Calculated properties

## rhombohedral SrLaPSe (R3m, rhombohedral), -0.8% biaxial strain in the (0001) plane
revM06 results
theoretical Eg^dir: 3.219 eV